Computed values

DFT (r2SCAN) gives SrNaBO₃ (space group P2₁/c) a modulus of the strontium nuclear quadrupole coupling e²Qq/h of 29.0 MHz, a frequency of the uppermost Sr NQR line of 4.66 MHz, a principal component of the electric field gradient at the boron site of 2.65 ×10²¹ V/m², an asymmetry parameter of the electric field gradient at B of 0.02, a modulus of the boron nuclear quadrupole coupling e²Qq/h of 2.60 MHz and a frequency of the uppermost B NQR line of 1.30 MHz.